Simulation summary

crystal & space group & method & mixing energy relative to Ge$_2$TeSe$_6$ and Ge$_2$TeS$_6$ in the C2/m structure [meV/atom] \\
\hline
Ge₂TeSeS₅ & Cm & r2SCAN+rVV10 & 11.29 \\